Q: What does OFR2 give for LuCu4In in #216 (+3.6% biaxial strain parallel to (001), zero out-of-plane strain)?
A: The density of states within about 0.2 eV of the Fermi energy is 0.124 states/eV per atom, the ΔE vs. the undeformed cell is 30.05 meV per atom and the ⟨σ∥⟩ (tension positive) is 8.495 GPa.

Task: estimate the DFT-LDA result for WNi2Au in #123.
Answer: density of states within about 0.2 eV of the Fermi energy 0.580 states/eV per atom and average Fermi velocity 4.457 10⁵ m/s

Task: estimate the GGA-PBEsol result for Pd4PtAg4 in #139.
Answer: calculated E_gap 0.00 eV

Q: What does PET-MAD-S 1.6 (machine-learned potential) give for WRu2Si in #123?
A: The atomic volume is 13.4 Å3/atom.